Computed values

r2SCAN predicts that a (110) slab of Al3Mg (Pm-3m, cubic) has a surface energy σ of 0.97 J m⁻².